WC gives the (11-20) surface of RbK2Bi [P-6m2, hexagonal] (12.4 Å film) a calculated minimum vertical band gap of 0.296 eV.